Calculated properties

Formula  System  Functional  Remark  non-dissociative adsorption energy (negative if bound) [eV]
β-Si3N4(0001) surface with OH and NH densities of 6.0 and 6.0 nm⁻², respectively  bis(2,4-dimethylpentadienyl)ruthenium adsorbed, 1.50 nm² supercell  ωB97M-V//r²SCAN+rVV10  not checked against measurements; the slab has a lower form  -1.00
methylated amorphous SiO2 with 2.8 × 10¹⁴ Si-CH3/cm² and 1.4 × 10¹⁴ OH/cm² (SiOCH model)  MoCl5 adsorbed, 1.45 nm² supercell  HSE06-D3(BJ)//r²SCAN+rVV10  not checked against measurements; one patch of a glass that a learned potential made; the slab may have a lower form  -0.87
bare Ru(0001)  HfCl4 adsorbed on a full inhibitor layer of benzenethiol (bound by PhSH → C6H5* + S* + ½ H2; 1.9 per nm²), 1.57 nm² cell  r²SCAN+rVV10  not checked against measurements; the inhibitors move aside, over an unknown barrier  -0.78